RPBE//rev-vdW-DF2 gives CH3CH2CH2CH* dissociation to CH3CH2CH2C* + H* over the hexagonal MoSi2(10-11) surface with Si termination an activation barrier from the adsorbed reactant of 1.07 eV.
r2SCAN+rVV10 predicts that the reaction Al-O + H2 → Al-H + H-O of one molecule with one Al-O bond in Al3O3N glass (cleavage of one 1.74 Å bond selected for a low-lying TS, attacked Al coordinated to 3 O and 1 N, departing O to 3 Al at 117° and 126° relative to the cleaved bond) (remark: a learned potential made the glass) has a zero-point correction to the energy of the molecule beside the bond before it reacts (relative to the free gas and the empty glass) of 0.17 eV.
DD-PBE0 on HSE06 geometries predicts that titanium on the hafnium site neighboring antisite silicon on the hafnium sublattice in zircon-type hafnium orthosilicate (charge +1, spin 1/2, about C1 symmetry, nucleus: Si with 5 O at 1.72 to 1.85 Å and 1 Si at 2.53 Å, part of the defect, 3.05 Å from the atom with the most spin) (remark: the isotropic part lacks core polarization) has an isotropic ²⁹Si hyperfine coupling a of 1.75 MHz and an axial ²⁹Si hyperfine coupling b (A∥ = a + 2b) of -0.43 MHz.
HSE06 hybrid DFT predicts that chlorine interstitial (Cl_i) in amorphous Ga-Zn oxide with Ga:Zn = 5:1 (at a site where it is a chloride anion at net charge -1, Cl bound to neighboring Zn at 2.35 Å and Ga at 2.52 Å, electron chemical potential at the CBM, μ_Cl = ½μ(Cl2)) (remark: a learned potential made the glass; not checked against measurements; one site in one model; includes a lasting rearrangement of the glass) has a formation energy (charge -1) of -0.94 eV.
ωB97M-V//ωB97X-D3(BJ) gives the gas-phase dissociation VH(vinyl)3⁺ (rearranged) → VH(vinyl)2 + C2H3⁺ (remark: not checked against measurements; unsure, as CCSD(T) disagrees) a dissociation energy at 0 K of 6.39 eV.
RPBE on r2SCAN geometries predicts that Li-for-Ni substitution in amorphous Ni50Ta50 (unweighted average over sites) (remark: not checked against measurements; a learned potential made the glass; only 2 sites gave a value; sites were chosen for an easy hop of the host's atom) has a binding energy to a neighbouring Ni vacancy (positive if they attract) of -0.25 eV.
r2SCAN meta-GGA predicts that a Ga atom (bonded to 4 O at 1.81 to 1.87 Å) (the highest in coupling of 3 such) in amorphous gallium-zinc oxide (2:1 Ga:Zn) (quenched, defect-free, sample ID 3) (remark: such values missed their lab check; a learned potential made the glass) has a quadrupole coupling C_Q of ⁷¹Ga of 20.9 MHz and a field-gradient asymmetry η of 0.54.
LAK on r2SCAN geometries predicts that an O atom (bonded to 1 In, 1 Ga and 1 Zn; 3.08 Å from the defect) at an O vacancy with one H 3.7 Å away (charge -1; as H on metal; the missing O was bonded to 1 In, 1 Ga and 2 Zn; the metals nearest to the vacant site are Ga at 1.2 Å, Ga at 1.7 Å, Ga at 2.8 Å, Zn at 3.0 Å and In at 3.3 Å) in amorphous InGaZnO4 quenched at 3 K/ps (remark: such values missed their lab check; a learned potential made the glass; it may ionize in a larger cell; metals trap two of the electrons, and in HSE06 such forms are almost never as stable as charge +1) has a quadrupole coupling C_Q of ¹⁷O of 4.95 MHz.
ωB97M-V//r2SCAN+rVV10 predicts that N2H4 adsorbed on fluorinated bixbyite In2O3(111), with 3.4 bridging F per nm² (coverage 0.56 per nm², intact) (remark: not checked against measurements) has an adsorption energy (negative if bound) of -1.67 eV.
r2SCAN+rVV10 predicts that a top Ti atom (originally bonded to 5 O) carrying 3 CF3COO (the surface has 3 H on its O atoms) on bare anatase TiO2(101) (1.55 nm² cell) (remark: a state may be metastable) has a Bader charge of the Ti atom of 2.35 e, a total Bader charge of the ligands of -2.13 e, an outward displacement of the Ti atom of 0.31 Å, a length of the Ti atom's shortest bond to the surface of 1.88 Å and a number of the Ti atom's remaining bonds to the surface of 4.
PBE0-D3(BJ)//ωB97X-D3(BJ) gives the gas-phase dissociative ionization e⁻ + TiCl3(Me-amd) → TiCl3⁺ + Me-amd + 2 e⁻ (Me-amd: N,N'-dimethylacetamidinato) (remark: not checked against measurements) a thermochemical threshold energy at 0 K of 12.44 eV.
r2SCAN meta-GGA gives Be on Ga's site next to interstitial H in wurtzite GaN (P63mc) (charge 0, atom: N with 1 Be at 1.70 Å and 3 Ga at 1.95 to 1.97 Å, 1.7 Å from the defect) a Bader charge of N (ground state) of -1.79 e and a change in the Bader charge of N (from the perfect crystal) of -0.18 e.
r2SCAN+rVV10 predicts that one Cl atom on a free-standing trigonal-prismatic (1H) MoS2 monolayer with one missing S in each face at the closest possible spacing (where the atom lands) has a calculated gap between the filled and empty levels at Γ (in a periodic sheet of 79 atoms) of 0.58 eV.
rev-vdW-DF2 predicts that an ordered monolayer of the phosphonic acid C12H24F3O3P (R-PO(OH)2 → RPO3H* + ½ H2, R = 12,12,12-trifluorododecyl) on bare Ni(111) surface (surface density 3.21 molecules per nm², 1 in each cell) (remark: not checked against measurements) has a reaction energy per molecule (from the uncoated surface and the gas, negative if favourable) of -2.41 eV, a reaction energy per area (from the uncoated surface and the gas, negative if favourable) of -7.7 eV/nm² and a work function of the uncoated surface of 5.38 eV.
HSE06 ΔSCF on r2SCAN geometries gives Ca on Al's site next to Si on Al's site in wurtzite AlN (P63mc) (charge 0, atom: Si with 4 N at 1.71 to 1.79 Å, part of the defect) (remark: such values missed their lab check; the frozen core may make Si's shifts 10 to 20% too large) a core-level Si 2p binding-energy shift (relative to Si on Al's site at charge +1) of -0.68 eV.
HSE06 on r2SCAN geometries gives a Ga atom (bonded to 4 O; 2.50 Å from the defect) at an O vacancy with one H 2.2 Å away (charge -1; as H on metal; the missing O was bonded to 3 Ga; the metals nearest to the vacant site are Ga at 1.5 Å, Ga at 1.6 Å, Ga at 2.2 Å, In at 3.2 Å and Ga at 3.4 Å) in amorphous indium-gallium oxide (1:5 In:Ga) (remark: such values missed their lab check; a learned potential made the glass; metals trap two of the electrons, and in HSE06 such forms are almost never as stable as charge +1) a quadrupole coupling C_Q of ⁷¹Ga of 9.2 MHz.
DD-PBE0 on HSE06 geometries gives an oxygen interstitial neighboring chlorine on the oxygen site in monoclinic zirconium oxide (charge -2, spin 1/2, on the O site with 3 Zr at a mean 2.09 Å, about C1 symmetry, nucleus: Zr with 6 O at 2.11 to 2.28 Å and 1 Cl at 2.48 Å, with the most spin) (remark: hardly checked against measurements for such a metal; much of the isotropic part may be the PAW potential's error; the isotropic part is numerically unsure by about 3 MHz; the orbital term is left out, and may be large; the isotropic part lacks core polarization) an isotropic ⁹¹Zr hyperfine coupling a of 77.8 MHz.
r2SCAN+rVV10 predicts that the etch step (*AsCl)(*Cl)GaCl2 → the surface without it + GaCl3(g) (GaCl3 leaving; once the site has reacted with 3 Cl2) on clean GaAs(110) surface (A_cell = 1.35 nm²) has a change in the cell's outward dipole (after the step, with any gaseous product gone, from the surface before the step) of 0.36 e Å.
DD-RSH-CAM gives palladium on the zinc site in ordered ZnSe0.25S0.75 (P-43m) (chemically ordered alloy) (remark: less sure for a partly filled d or f shell) a transition level above valence band (+1/0) of 0.63 eV, a transition level below conduction band (+1/0) of 3.08 eV, a transition level above valence band (0/-1) of 1.85 eV, a transition level below conduction band (0/-1) of 1.85 eV, a transition level above valence band (-1/-2) of 3.38 eV and a transition level below conduction band (-1/-2) of 0.33 eV.
HSE06-D3(BJ)//r2SCAN+rVV10 gives the etch step (*N)2SiF2 + HF(g) → (*N)SiF3 + *NH (HF breaking the Si-N back bond, with a neighbouring group of the surface as the proton's relay; once the site has reacted with 1 HF) on amorphous Si3N4 substrate covered with NH2 at 4.3 per nm² and NH at 4.3 per nm² (fourfold-coordinated Si, initially 1.59/1.61 Å from its F neighbors and 1.73/1.75 Å from its N neighbors, 1.73 Å bond dissociates, 1.16 nm² simulation cell) (remark: not checked against measurements; a proton is already shared or passed in the adsorbed state; one patch of a glass that a learned potential made; one site of one small amorphous model; the surface is metastable, as it has a lower form) an adsorption energy before reaction (negative if bound) of -0.66 eV.
r2SCAN ΔSCF predicts that a Ga atom (neighbours O at 1.84, 1.85 and 1.99 Å; H at 1.56 Å; nearest metal Ga at 2.99 Å; 1.56 Å from the defect) at an O vacancy holding two H (charge 0; as two H on metals; the missing O was bonded to 2 Ga and 1 Zn; nearest metals Ga at 1.8 Å, Ga at 2.4 Å, Zn at 2.6 Å, Ga at 3.0 Å and Ga at 3.6 Å) in amorphous indium gallium zinc oxide with an atomic ratio of In:Ga:Zn = 1:4:1 (remark: not checked against measurements; a learned potential made the glass; includes a lasting rearrangement of the glass) has a core-level Ga 2p binding-energy shift (relative to its element's mean in the defect-free film) of -0.33 eV.
r2SCAN+rVV10 predicts that one In atom on free-standing pristine monolayer h-BN, at 6% biaxial tension (at the transition state for crossing the sheet) has a deformation energy of the sheet of 10.32 eV.
r2SCAN-D4/SMD//B3LYP-D4 with no outer waters gives the aqueous conversion of [Hg(C2H7NO)2]²⁺ (roughly seesaw, singlet, ligand bound by 2 alcohol OH and 2 amine N, protonated at coordinated alcohol O ×2) to [Hg(C2H7NO)2(H2O)2]²⁺ (seesaw, singlet, ligand bound by 2 amine N, protonated at alcohol O ×2) (balanced by liquid water; ligand, in any protonation state: ethanolamine) (remark: not checked against measurements) a standard Gibbs energy change at 25 °C of 23.3 kJ/mol.
RPBE gives S_1 on Rh(111) (remark: not checked against measurements) an adsorption energy from the free atom (negative if bound) of -4.999 eV.
RPBE//r2SCAN+rVV10 gives reconstructed SiO2 (α-cristobalite) (101) with NH2, after adsorbing 2.5 HCl per nm² (1.63 nm² slab cell) (remark: the surface is metastable, as it has a lower form) a shift of the vacuum level from the unmodified surface (against the potential deep in the slab) of 1.30 eV.
r2SCAN with HSE06 band edges predicts that interstitial Zn in C (Fd-3m) (with the pure elements as reservoirs) (remark: a lower state may be missing; not checked against measurements) has a formation energy with Fermi level in mid gap of 18.54 eV and a most stable charge with Fermi level in mid gap of 0.00 e.
r2SCAN+rVV10 predicts that the band of the Ru-C stretch of CH3 bonded to Ru (one mode per cell) at the reacting site after the step InMe3 → InMe2* + Me* on Ru(0001), with a quarter layer of O in hcp hollows (2×2) (1.0 nm² cell) (remark: the product may have lower forms) has a mean length of the stretching bonds of 2.160 Å and a Cartesian force constant between the bond's two atoms (along the bond) of 6.5 eV/Å².
r2SCAN+rVV10//rev-vdW-DF2 predicts that SiH4 adsorbed on Si-terminated CoSi2(111) precovered with 2.7 Me-amd per nm² (1.49 nm² cell, Me-amd: N,N'-dimethylacetamidinate) (remark: the same calculation in rev-vdW-DF2 missed its lab check on clean surfaces; the layer rearranges into a lower form than its reference; the layer has a lower arrangement that the search missed; the clean surface's cell may differ in width) has a change in adsorption energy from the clean surface (positive if weaker) of -0.22 eV.
HSE06-D3(BJ)//r2SCAN+rVV10 with a CCSD(T) cluster correction predicts that the etch step (*Ge)Ge(OH)3 + H(g) → *Ge• + GeH(OH)3(g) (H• breaking the last Ge-Ge back bond) on Ge(111), with one H on each top Ge atom (1.25 nm² cell) (remark: this method missed its lab check on barriers; no saddle was found; semilocal DFT tends to lower or remove radicals' barriers) has an overall barrier (largest rise from any state to a later one, desorption included) of 0.37 eV.
r2SCAN+rVV10 predicts that the band of the umbrella of CH3 bonded to N (one mode per cell) at the reacting site before the step SiMe3* → SiMe2* + Me* (earlier: SiMe3(NMe2) dissociates at its bond to NMe2) on bare Al(111) (1.1 nm² cell) (remark: such values missed their lab check in r2SCAN+rVV10) has a harmonic wavenumber of 1411 cm-1 and a harmonic wavenumber with D in place of H of 1026 cm-1.
r2SCAN meta-GGA predicts that an O atom (bonded to 3 Ga; 3.30 Å from the defect) at an O vacancy holding one H (charge -1; as H on metal; the missing O was bonded to 1 In and 2 Zn; nearest metals Zn at 1.7 Å, Zn at 1.9 Å, In at 2.3 Å, Ga at 3.3 Å and Ga at 3.7 Å) in amorphous indium gallium zinc oxide with an atomic ratio of In:Ga:Zn = 1:2:1 (remark: such values missed their lab check; a learned potential made the glass; metals trap two of the electrons, and in HSE06 such forms are almost never as stable as charge +1) has a quadrupole coupling C_Q of ¹⁷O of 4.50 MHz and a field-gradient asymmetry η of 0.12.
r2SCAN meta-GGA gives the interstitial O-O pair in molybdenum (Mo) (Im-3m) (2.53 Å pair in a 108-site cell, 5 Mo in the first shell of each O, 1 host atom common to both) (remark: not checked against measurements; the interaction reaches far, so further shells and periodic images may matter) a binding energy (positive if they attract) of 0.596 eV.